PbSnS3 in Pnma; r2SCAN+rVV10 shifted to the HSE06 gap; static refractive index n(0) 2.96; high-frequency dielectric constant 8.76; index of refraction at 589 nm 3.31; birefringence in the long-wavelength limit 0.042; birefringence at 589 nm 0.031; direct absorption edge (α = 1 μm⁻¹) 1.82 eV
Tl₃Ca₂Cl₇ in Cmmm, No. 65; r2SCAN shifted to the HSE06 gap + SOC; static refractive index n(0) 1.89; high-frequency dielectric constant 3.58; index of refraction at 589 nm 1.95; birefringence in the long-wavelength limit 0.029; birefringence at 589 nm 0.033; Abbe value 22
LiAgSn₂Cl₆ in R3, No. 146; r2SCAN+rVV10 shifted to the HSE06 gap; static refractive index n(0) 1.99; high-frequency dielectric constant 3.95; index of refraction at 589 nm 2.05; birefringence in the long-wavelength limit 0.034; birefringence at 589 nm 0.043; Abbe value 21
Fr(NH₃)NH₂ in Pnma, No. 62; r2SCAN shifted to the HSE06 gap; static refractive index n(0) 1.67; high-frequency dielectric constant 2.79; index of refraction at 589 nm 1.70; birefringence in the long-wavelength limit 0.047; birefringence at 589 nm 0.064; Abbe value 32
FrYMnSe₃ in Cmcm, No. 63; r2SCAN+rVV10 shifted to the HSE06 gap; static refractive index n(0) 2.27; high-frequency dielectric constant 5.13; index of refraction at 589 nm 2.40; birefringence in the long-wavelength limit 0.158; birefringence at 589 nm 0.228; Abbe value 11
Cu2Mn(AsO4)2 in P-1; r2SCAN+U shifted to the HSE06 gap; static refractive index n(0) 1.97; high-frequency dielectric constant 3.88; index of refraction at 589 nm 2.10; birefringence in the long-wavelength limit 0.083; birefringence at 589 nm 0.127; Abbe value 5.3
cupric selenate in C2/c, No. 15; r2SCAN shifted to the HSE06 gap; static refractive index n(0) 1.75; high-frequency dielectric constant 3.05; index of refraction at 589 nm 1.78; birefringence in the long-wavelength limit 0.124; birefringence at 589 nm 0.133; Abbe value 36
C14H4N2O8Pb2 in C2/c; r2SCAN+rVV10 shifted to the HSE06 gap; static refractive index n(0) 1.92; high-frequency dielectric constant 3.68; index of refraction at 589 nm 1.99; birefringence in the long-wavelength limit 0.315; birefringence at 589 nm 0.357; Abbe value 18
MgAl₄O₇ in C2/c, No. 15; r2SCAN shifted to the HSE06 gap; static refractive index n(0) 1.60; high-frequency dielectric constant 2.57; index of refraction at 589 nm 1.62; birefringence in the long-wavelength limit 0.015; birefringence at 589 nm 0.016; Abbe value 69 [measured: MgAl4O7 (spinel, Fd-3m): refractive index = 1.724 (at 589 nm, synthetic, alumina-rich)]
BiSnTaO₆ in P3̄1c, No. 163; r2SCAN shifted to the HSE06 gap; static refractive index n(0) 2.19; high-frequency dielectric constant 4.80; index of refraction at 589 nm 2.27; birefringence in the long-wavelength limit 0.048; birefringence at 589 nm 0.044; Abbe value 22
CdGa₄Sb₄S in R3m, No. 160; r2SCAN+rVV10 shifted to the HSE06 gap; static refractive index n(0) 3.43; high-frequency dielectric constant 11.8; index of refraction at 589 nm 4.26; birefringence in the long-wavelength limit 0.110; birefringence at 589 nm 0.390; direct absorption edge (α = 1 μm⁻¹) 0.95 eV
BaMgGe in P6₃/mmc, No. 194; r2SCAN shifted to the HSE06 gap + SOC; static refractive index n(0) 4.31; high-frequency dielectric constant 18.6; index of refraction at 589 nm 3.24; birefringence in the long-wavelength limit 0.096; birefringence at 589 nm 0.345; direct absorption edge (α = 1 μm⁻¹) 0.45 eV
Ba₃Ta₆Si₄O₂₆ in P6̄2m, No. 189; r2SCAN shifted to the HSE06 gap; static refractive index n(0) 1.91; high-frequency dielectric constant 3.63; index of refraction at 589 nm 1.95; birefringence in the long-wavelength limit 0.087; birefringence at 589 nm 0.100; Abbe value 32
ZnFeAlO₄ in Imma, No. 74; r2SCAN+U shifted to the HSE06 gap; static refractive index n(0) 1.96; high-frequency dielectric constant 3.85; index of refraction at 589 nm 2.02; birefringence in the long-wavelength limit 0.056; birefringence at 589 nm 0.065; Abbe value 23
zinc-blende cadmium(II) selenide; r2SCAN+rVV10 shifted to the HSE06 gap; static refractive index n(0) 2.49; high-frequency dielectric constant 6.19; index of refraction at 589 nm 2.69; direct absorption edge (α = 1 μm⁻¹) 1.55 eV; calculated optical absorption onset relative to E_g 0.02 eV; direct absorption edge (α = 10 μm⁻¹) 2.86 eV [measured: CdSe (P63mc): refractive index = 2.5 (infrared transparency range), electronic permittivity = 6]
Rb2SmErS4 in P2/m; r2SCAN+rVV10 shifted to the HSE06 gap; static refractive index n(0) 2.16; high-frequency dielectric constant 4.66; index of refraction at 589 nm 2.26; birefringence in the long-wavelength limit 0.093; birefringence at 589 nm 0.118; Abbe value 15